When GaSb (F-43m) with a substitutional selenium concentration of 1.1×10²¹ cm⁻³ (6.25% of the antimony sublattice) (periodic array of neutral dopants, at the undoped r2SCAN+rVV10 lattice, no spin-orbit coupling) is calculated with r2SCAN meta-GGA (remark: not checked against measurements), the spectral weight kept by the unfolded band (at the Fermi surface) is 63 %, the share of the band on Se (at the Fermi surface) is 6.9 % and the share of the band on the replaced atom before doping (at the Fermi surface) is 3.3 %.